First-principles data

Crystal & Symmetry & System & Functional & Remark & Result \\
\hline
wurtzite AlN & P63mc & Be on Al's site next to Ti on Al's site, charge 0, atom: Ti with 4 N at 1.88 to 1.97 Å, part of the defect & HSE06 ΔSCF on r²SCAN geometries & such values missed their lab check, which had only other elements & core-level Ti 2p binding-energy shift (relative to Ti on Al's site at charge +1) -0.65 eV \\
TiN(001)/a-HfO$_{2}$/TiN(001) MIM structure & - & Ti atom (bonded to 6 N at 2.08 to 2.37 Å; bonded to the added N; in the electrode's outer plane) at N on O's site (2.4 Å into the amorphous HfO2 from the electrode's outer plane) in a stack & r²SCAN ΔSCF & atoms' shifts narrowly missed their lab check; one small model of the interface; the stack has a lower, rebuilt form; includes a wider rearrangement of the stack & core-level Ti 2p binding-energy shift (relative to the same atom without the defect) -0.12 eV \\
TiN(001)/a-Ta$_{2}$O$_{5}$/TiN(001) MIM structure with 5.2 added oxygen atoms per nm² & - & Ti atom (bonded to 6 N at 1.77 to 2.42 Å; bonded to the added N; 0.3 Å outside the electrode's outer plane) at N on O's site (2.0 Å into the amorphous Ta2O5 from the electrode's outer plane) in a stack & LAK ΔSCF on r²SCAN geometries & atoms' shifts narrowly missed their lab check; one small model of the interface & core-level Ti 2p binding-energy shift (relative to the same atom without the defect) -0.56 eV \\